Calculated properties

transition-state theory on rev-vdW-DF2//r²SCAN+rVV10 (no better than guessing on published processes) predicts that the initial uptake of SnCl4 with no inhibitor on Si(100) (bare, buckled dimers, p(2×2)) vs. HfO2 (amorphous, 6.7 OH nm⁻²) (precursor partial pressure 10 Pa) (remark: this method missed its lab check on sticking probabilities; first steps on ideal surfaces, not a film's selectivity; one patch of a glass that a learned potential made; this approach missed its lab check on selectivity; uptake on HfO2 may be too high; uptake on bare Si may be too high) has a log10 R_uptake(bare Si) − log10 R_uptake(HfO2) at 250 °C of 0.9.